Simulation summary

SrCu2Ga (R-3m), (11-26) surface | r2SCAN | surface energy per unit area: 0.97 J m-2
Zn4Se3S (I-42m), (001) surface | r2SCAN | surface energy per unit area: 0.63 J m-2